Simulation summary

Task: estimate the MACE-MPA-0 (machine-learned potential) result for cubic Mg4SnGeO8 [F-43m].
Answer: bulk modulus 154 GPa

Q: What does DFT-LDA give for tetragonal FeCu4S4 [I-42m]?
A: The density of states within about 0.2 eV of the Fermi level is 0.389 states/eV per atom, the spin polarisation near the Fermi level is 71.74 % and the largest spin moment on one atom is 2.864 μB.